Computed values

HSE06 predicts that Li incorporated on the Ga sublattice adjacent to O incorporated on the N sublattice in hexagonal GaN (charge 0, spin 1/2, about Cs symmetry, nucleus: Ga with 4 N at 1.94 to 1.95 Å, 4.38 Å from the atom with the most spin, mean of 2 alike) (remark: the isotropic part lacks core polarization) has a principal ⁶⁹Ga hyperfine value (smallest in size) of -5.61 MHz, a principal ⁶⁹Ga hyperfine value (middle in size) of -7.88 MHz and a principal ⁶⁹Ga hyperfine value (largest in size) of -8.20 MHz.